Computed values

With rSCAN, we obtain for ordered NiSi0.5Ge0.5 (P2_1, #4) (remark: doubtful: it includes the strain energy of another functional's geometry) a ΔH_mix relative to NiSi (P213) and NiGe (P213) of 23.16 meV per atom.